Task: estimate the DFT-HSE06 result for a neutral Sc monovacancy (next to 12 Cu, 1 Pd and 3 Sc) in Sc3PdCu8 (P3m1, trigonal) (periodic cell with 36 atoms).
Answer: density of states within about 0.4 eV of the Fermi energy 0.467 states/eV per atom

Task: estimate the DFT-PBEsol result for a neutral W monovacancy (next to 1 Nb and 7 Ta) in Ta5NbW6 (Immm, orthorhombic) (periodic cell with 24 atoms).
Answer: density of states within about 0.4 eV of the Fermi energy 0.845 states/eV per atom

Q: What does r2SCAN+rVV10 give for Sr2TiRuO6 (Fm-3m, cubic) (remark: doubtful)?
A: The density of states within about 0.4 eV of the Fermi energy is 0.230 states/eV per atom.

Q: What does vdW-DF2 give for Zn substituting for Pd (4-fold site) in MgLa2Pd3As4 (C222) (1 in 9)?
A: The density of states within about 0.4 eV of the Fermi energy is 0.329 states/eV per atom.

Task: estimate the r2SCAN+SOC result for a neutral Te antisite on the Y site (11-fold site) in Y6AlTe2 (P-62m, hexagonal) (periodic cell with 27 atoms).
Answer: density of states within about 0.4 eV of the Fermi energy 0.935 states/eV per atom

Task: estimate the DFT-HSE06 result for a Cu-on-Zn substitution (3-fold site) in Y2Zn5Si (P2_1/m, monoclinic) (1 of 20 replaced).
Answer: density of states within about 0.4 eV of the Fermi energy 0.311 states/eV per atom

Task: estimate the DFT-r2SCAN result for a neutral Ir self-interstitial in Ba4Sr5Ir (I4/mmm, tetragonal) (periodic cell with 30 atoms).
Answer: density of states within about 0.4 eV of the Fermi energy 1.014 states/eV per atom

Task: estimate the r2SCAN+SOC result for a neutral Pd monovacancy in Mg4Pt2PdAg (R-3m, rhombohedral) (periodic cell with 32 atoms).
Answer: density of states within about 0.4 eV of the Fermi energy 0.320 states/eV per atom